Simulation summary

a (0001)-oriented gadolinium chloride surface (P6_3/m) (t_film = 8.1 Å) was studied in HSE06, where its theoretical band gap equals 6.35 eV. Sn-site Al (Al_Sn) (site 4 of 4) in ordered SnS1.75Te0.25 (P3m1) (25% Al-doped) was studied in r²SCAN+D3(BJ), where its density of states N(E) averaged over approximately EF ± 0.4 eV equals 0.282 states/eV per atom. A (111)-cut slab of copper (thickness ≈ 10 Å) was studied in PBEsol, where its density of states N(E) averaged over approximately EF ± 0.2 eV equals 0.317 states/eV per atom. ordered K0.5Rb0.5SrCl3 (Cmmm) was studied in rSCAN (remark: doubtful: it includes the strain energy of another functional's geometry), where its alloy formation enthalpy from the P4/mbm parent compounds RbSrCl3 and KSrCl3 equals 0.556 meV per atom.